Simulation summary

thermal ALD of Ru on Ru(101̄5) using Ru(acac)2(CO)₂ and SiH₄, doses: 10 Pa for 2 s then 100 Pa for 10 s, with 5 s purges, acac: acetylacetonate / a mean-field microkinetic model on RPBE//rev-vdW-DF2 (worse than guessing on published processes) (remark: this model missed its lab check; every site acts as a step edge in the model; the model has no sink for the precursor's carbon, so any that stays limits growth; saturation is unsure, as dense layers rebuild the surface; no growth of Ru, with solid Ru2Si3 favoured; that may be false, as this functional puts deposition too far uphill) / net areal density of Ru atoms added per cycle at 200 °C 0.00 atoms/nm² / net areal density of Ru atoms added per cycle at 300 °C 0.00 atoms/nm² / net areal density of Ru atoms added per cycle at 400 °C 0.00 atoms/nm²